{"formula": "Ta5MnRu6 (0 0 1) surface", "sg": "Immm", "xc": "r2SCAN", "adsorption energy of H by r2SCAN [eV]": -0.87, "adsorption energy of CO by r2SCAN [eV]": -2.42, "adsorption energy of H less that of CO by r2SCAN [eV]": 1.55}
{"formula": "Zr5FeSb3 (10-10) surface", "sg": "P6_3/mcm", "xc": "r2SCAN", "adsorption energy of H by r2SCAN [eV]": -1.12, "adsorption energy of O by r2SCAN [eV]": -2.85, "adsorption energy of H less that of O by r2SCAN [eV]": 1.73}
{"formula": "Pd3S4 (3 3 1) surface", "sg": "Fd-3m", "xc": "r2SCAN", "adsorption energy of H by r2SCAN [eV]": -0.27, "adsorption energy of CO by r2SCAN [eV]": -1.143, "adsorption energy of H less that of CO by r2SCAN [eV]": 0.87}
{"formula": "TaCo2B2 (1 1 2) surface", "sg": "I4/mmm", "xc": "r2SCAN", "adsorption energy of H by r2SCAN [eV]": -1.05, "adsorption energy of CH3 by r2SCAN [eV]": -0.47, "adsorption energy of H less that of CH3 by r2SCAN [eV]": -0.58}
{"formula": "FeAl2O4 (iron aluminate)", "sg": "Fd-3m", "case": "(1 0 0) surface", "xc": "r2SCAN", "adsorption energy of H by r2SCAN [eV]": -0.60}
{"formula": "Ti2AlN MAX phase (10-10) surface", "xc": "r2SCAN", "adsorption energy of H by r2SCAN [eV]": -0.882}
{"formula": "L10 TiGa (1 1 0) surface", "xc": "r2SCAN", "adsorption energy of H by r2SCAN [eV]": -0.32, "adsorption energy of S by r2SCAN [eV]": -2.38, "adsorption energy of H less that of S by r2SCAN [eV]": 2.06}
{"formula": "VMnCoGa", "sg": "P-43m", "case": "(110) surface", "xc": "r2SCAN", "adsorption energy of H by r2SCAN [eV]": -1.06, "adsorption energy of O by r2SCAN [eV]": -2.05, "adsorption energy of H less that of O by r2SCAN [eV]": 0.99}